First-principles data

At the r²SCAN level, PbGe2Te3 (Cm) (+1% biaxial strain in the (001) plane) shows an atomic volume of 31.6 Å³ per atom.
According to GGA-PBEsol, W2AuPd3 (Pmm2) (+2.4% uniaxial strain along [001]) (remark: without LO-TO splitting) has an ω_max(Γ) of 215 cm^-1.
At the HSE level, HfCuGa (P-6m2) (on the lattice of HfAuGa) (remark: doubtful: it relaxed to a cell whose proportions differ from the given one's by over 8%) shows a theoretical band-gap energy of 0.00 eV.
According to GGA-PBEsol, SnGe5N8 (F-43m) (-0.8% biaxial strain in the (001) plane) has an E_strained − E_unstrained of 1.413 meV atom⁻¹ and a half-trace of the in-plane stress tensor (compression negative) of -2.717 GPa.
At the r²SCAN level, ZrWGe2Si2 (P4mm) shows an e-ph resistivity at 300 K (I ∥ ab) of 18.25 micro-ohm cm, a c-axis electron-phonon resistivity at 300 K of 32.65 micro-ohm cm, an electron-phonon coupling constant λ of 0.458 and a mean free path of electrons at 300 K of 9.371 nm.
According to r²SCAN, BaMg5P4 (P-3m1) (+0.75% uniaxial strain along [1-100]) has a length of lattice vector a of 4.275 Å, a c of 14.14 Å, a ρ of 2.856 g/cm3, a mean nearest-neighbor separation of 2.673 Å, a minimum first-shell coordination distance d_min of P of 2.574 Å and a longest center-to-vertex distance in the P coordination polyhedron of 2.933 Å.
At the HSE level, AlGa3N2PAs (Cm) shows an atomic volume of 15.8 Å³ per atom.
At the r2SCAN+D4 level, Zn2GaPN4 (I-4) shows a lowest ω_opt(Γ) (< 0 if imaginary) of 175.6 cm^-1, a mean high-frequency relative permittivity of 5.103, a polarization-averaged long-wavelength refractive index of 2.259 and a linear birefringence (e-ray index minus o-ray index) of -0.013.